Simulation summary

Task: estimate the sX-LDA result for In₄NP₂Bi [#25].
Answer: theoretical Eg 0.00 eV

Task: estimate the v2-sregTM result for AgAl₃As₂Se₂ [#115].
Answer: theoretical Eg 1.48 eV

Task: estimate the HSEsol result for LiAgS [#216] (fixed LiAgSe cell).
Answer: theoretical Eg 1.37 eV

Q: What does HSE06+D3(BJ) give for ZrTe2S6 [C2/m]?
A: The theoretical Eg is 1.31 eV.

Task: estimate the HSE06 hybrid DFT result for CdZnAl₃InO₈ [#8].
Answer: theoretical Eg 3.49 eV

Task: estimate the HSE06 hybrid DFT result for In2AlP2Sb [P3m1].
Answer: theoretical Eg 0.94 eV

Q: What does r2SCAN+SOC give for AgAuCuSbTe₄ [#16]?
A: The theoretical Eg is 0.00 eV.

Task: estimate the r2SCAN meta-GGA result for CaAgZnSi₂ [#119] (+3% equibiaxial strain in (001)).
Answer: theoretical Eg 0.00 eV

When Si0.5Ge0.5 (alloy, amorphous) is measured, the optical gap is 1.43 eV (film, hydrogenated a-Si,Ge:H, about 50 at.% Ge, magnetron sputtered, Tauc plot).
Q: What does GFN1-xTB (tight binding) give for SiGe [P-4m2] (+3% uniaxial strain along [100])?
A: The theoretical Eg is 0.00 eV.

Task: estimate the GGA-PBEsol result for AlPdGa [#187].
Answer: theoretical Eg 0.00 eV

Q: What does B3LYP give for CdIn₂SiO₆ [#146] (+1.5% equibiaxial strain in (0001))?
A: The theoretical Eg is 3.23 eV.

Task: estimate the r2SCAN meta-GGA result for La₄SiSeS₂ [#10] (fixed Y₄SiSeS₂ cell).
Answer: theoretical Eg 0.00 eV

Task: estimate the PBEsol+DMFT result for TiSiC₂ [#156].
Answer: theoretical Eg 1.25 eV

Task: estimate the r2SCAN+rVV10 result for PbGe₃Si₆ [#44].
Answer: theoretical Eg 0.00 eV

Q: What does AM05 give for Lu2TaNbO8 [I-4]?
A: The theoretical Eg is 3.83 eV.

Measurements on unstrained BeO (P63mc) find a band gap of 10.6 eV.
Task: estimate the TASK result for bromellite (beryllium oxide) (+1.5% equibiaxial strain in (112̄0)).
Answer: theoretical Eg 9.60 eV